First-principles data

GaC$_3$N$_5$ (P1) was studied in r2SCAN+rVV10, where its total magnetic moment per atom equals 0.0 μB/atom.
Within r2SCAN meta-GGA, Co$_3$B$_2$ (Pnma) (remark: the magnetic order is undecided) is found to have a total magnetic moment per atom of 0.0 μB/atom.